formula; space group; method; theoretical bandgap [eV]
Cd3ZnSe4; Cm; HSE06@PBE; 1.4